Computed values

A (110) slab of MnCo₂Al (≈10 Å thick, Al → Sn substitution at the outermost Al sites) was studied in GGA-PBEsol, where its workfunction equals 4.65 eV.

Within r²SCAN, a neutral thorium-on-potassium antisite (site 2 of 2) in monoclinic K₂ThSnSe₄ (P2/m, no. 10) (32-atom host supercell, chemical potentials taken from the elemental phases) is found to have a formation enthalpy of 2.49 eV.

A (110) slab of MgTiCuIn (≈11 Å thick, In → Ga substitution at the outermost In sites) was studied in HSE, where its electronic density of states near the Fermi level (within about 0.2 eV) equals 0.360 states/eV per atom, its spin polarization near the Fermi level equals 8.52 % and its highest spin moment of any atom equals 1.098 Bohr magnetons.

The (0001) surface of Fe5Al2 (R-3m) (11.6 Å film) was studied in PET-OMat-S (machine-learned potential), where its surface formation energy equals 2.43 J/m2.